First-principles data

Task: estimate the r²SCAN result for LaRu₃B₂ (0001) [P6/mmm] (outermost layer a half-occupied layer of Ru, subsurface LaB₂).
Answer: tensile surface stress averaged over directions 0.2 N/m

Task: estimate the r²SCAN result for the (111) surface of B2 ScCu [Pm-3m] (ending in half a plane of Cu over Sc).
Answer: tensile surface stress averaged over directions 1.8 N/m

Task: estimate the r²SCAN result for the (100) surface of Pd2Si [P4/nmm] (ending in Pd2Si over Pd2Si).
Answer: tensile surface stress averaged over directions 0.4 N/m

Task: estimate the r²SCAN result for SrZn₁₁ (110) [I4₁/amd] (outermost layer a half-occupied layer of SrZn, subsurface 2 Zn).
Answer: tensile surface stress averaged over directions 1.1 N/m